Within r2SCAN, RhIr2Pt (Pmm2, no. 25) is found to have a plasma frequency of 7.73 eV, an rms electron group velocity at EF of 5.79 ×10⁵ m/s, an interconnect figure of merit ρλ of 5.15 ×10⁻¹⁶ Ω m², an ωp,min of 6.94 eV, a Drude plasma energy (maximum over directions) of 8.17 eV and a resistivity–mean free path product along the best axis of 4.67 ×10⁻¹⁶ Ω m².